[rVV10] ScSnGeSbSe₅ (No. 156), (0001) plane strained biaxially by +2%: lattice parameter a = 4.155 Å, c = 16.15 Å, density = 5.178 g/cm^3, avg. NN distance rNN = 2.840 Å, shortest center-to-vertex distance in the Ge coordination polyhedron = 2.832 Å, maximum first-shell bond length around germanium = 2.990 Å
[MACE-MPA-0 (machine-learned potential)] Co₃Ag₃Ga₂ (No. 47): bulk modulus B0 = 92 GPa